Formula; Case; Functional; Remark; Result
a-Si3N4 surface bearing 4.3 NH2 groups and 4.3 NH groups per nm²; "reaction [C2H3O2]* + Ru(PhEt)(Et-chd) → [C2H3O2]Ru(PhEt)* + Et-chd (Ru(PhEt)(Et-chd) = (1-ethyl-1,4-cyclohexadiene)(ethylbenzene)ruthenium) at a full inhibitor layer of acetic acid (bound by AcOH + NH2* → C2H3O2* + NH3; 4.3 per nm²), 1.16 nm² of surface per supercell"; rev-vdW-DF2//r2SCAN+rVV10; "not checked against measurements; its edge-sharing tetrahedra may be unusually reactive; one patch of a glass that a learned potential made; the slab has a lower form"; overall reaction energy, separated reactants to separated products 1.96 eV
SiH* → H* + Si* on F-precovered Mo(110) (10.7 F/nm²); slab area 1.12 × 10⁻¹⁴ cm² per cell; optB88-vdW//rev-vdW-DF2; "not checked against measurements; the layer rearranges into a higher form than its reference, and a lower one may exist; the layer has a lower arrangement that the search missed"; energy of reaction with all species adsorbed separately -0.13 eV
surface reaction AlH2Cl_ads → AlHCl_ads + H_ads on CoAl(110), Al/Co termination; -; RPBE//rev-vdW-DF2; this method puts whole depositions too far uphill; energy of reaction with all species adsorbed separately -0.19 eV
hydrogenated amorphous silicon carbonitride (SiCN:H) with 39% H (modelled as Si36N22C28H54); reaction Si-H + HBr → Si-Br + H2 of one molecule with one Si-H bond, at one 1.49 Å bond picked for a low product, with the attacked Si bonded to 1 H and 3 N, and the leaving H to 1 Si; r2SCAN+rVV10; "this method missed its lab check on reaction energies; the glass is a bond-switching model"; overall reaction energy from the separated molecule and glass to the reacted glass and gaseous by-product (negative if exothermic) -1.20 eV
reaction SiF* → F* + Si* on Ni/Si-terminated NiSi(010) (axes b < a < c); -; optB88-vdW//rev-vdW-DF2; not checked against measurements; energy of reaction with all species adsorbed separately 0.05 eV
amorphous SiO_x network with stoichiometry x = 1.75 (represented by Si40O70); reaction Si-O + NH3 → Si-NH2 + H-O of one molecule with one Si-O bond, attack at the Si of one SiO4 unit, 1.63 Å bond picked for low final-state energy, leaving O shared by 2 Si with a bridging angle of 139°; r2SCAN+rVV10; "this method missed its lab check on reaction energies; the glass is a bond-switching model"; reaction energy relative to the gas-phase molecule and the pristine glass (negative = exothermic) -0.24 eV
methylated amorphous SiO2 with 2.8 Si-CH3/nm² and 1.4 OH/nm² (model of SiOCH); reaction OH* + FC6H4NH2 → C6H5FN* + H2O, 1.45 nm² of surface per supercell; r2SCAN+rVV10; "not checked against measurements; one patch of a glass that a learned potential made; the slab may have a lower form"; "reaction energy from the separated reactants to the adsorbed products -0.22 eV; overall reaction energy, separated reactants to separated products 0.21 eV; E_des of the gaseous product 0.43 eV"
Ir(111) with 8.8 F per nm² on its terrace; etch step *IrF4 + *F → IrF5(g) (the Ir is an adatom, and takes F from the terrace), 1.02 nm² cell; rev-vdW-DF2//r2SCAN+rVV10; "not checked against measurements; its electronic state is in doubt; the initial surface has a lower form; the open-shell product is less sure"; reaction energy to the separated products 3.24 eV
elementary step Ta(CH3OH)(NH)(ad) → Ta(NH)(ad) + CH3OH(ad) on ε-TaN(10-11) terminated by N atoms; -; r2SCAN+rVV10//rev-vdW-DF2; this method puts whole depositions too far uphill; energy of reaction with all species adsorbed separately -0.15 eV
CNC(CH3)NC* + O* → CNC(CH2)NC* + OH* on Co(0001); -; rev-vdW-DF2; not checked against measurements; energy of reaction with all species adsorbed separately 0.92 eV
CH2NH2 dissociation into CH2 and NH2 on the Ni-terminated (100) surface of δ-Ni2Si (lattice axes b < a < c); -; r2SCAN+rVV10//rev-vdW-DF2; not checked against measurements; energy of reaction with all species adsorbed separately -0.34 eV
CH2C(C)CHC* → CH2CCHC* + C* on O-precovered Ru(0001) (9.8 O/nm²); slab area 1.02 × 10⁻¹⁴ cm² per cell; r2SCAN+rVV10//rev-vdW-DF2; "not checked against measurements; the layer rearranges into a higher form than its reference, and a lower one may exist"; energy of reaction with all species adsorbed separately 0.96 eV
elementary step SiH3CH3* → CH3* + SiH3* over silicon-terminated ZrSi2(021) indexed with c < a < b; -; rev-vdW-DF2; not checked against measurements; energy of reaction with all species adsorbed separately -1.28 eV
surface decomposition of CH3CHCH2* to CH3CHCH* + H* on the Si termination of NiSi2(111); -; r2SCAN+rVV10//rev-vdW-DF2; not checked against measurements; energy of reaction with all species adsorbed separately 0.20 eV
Langmuir-Hinshelwood step hfac* + HCOOH* → Hhfac* + HCOO* on Rh(111); Hhfac: hexafluoroacetylacetone (enol), hfac: hexafluoroacetylacetonate; RPBE//rev-vdW-DF2; not checked against measurements; energy of reaction with all species adsorbed separately -0.41 eV
the reaction CH3C(CH)CH2* → CH2C(CH)CH2* + H* on Al/Rh-terminated RhAl(110); -; r2SCAN+rVV10//rev-vdW-DF2; not checked against measurements; energy of reaction with all species adsorbed separately 0.34 eV